At the r²SCAN with HSE06 band edges level, Ir vacancy in IrSbS (space group Pbca) (in the growth that favours it most) shows a midgap formation energy of 1.98 eV.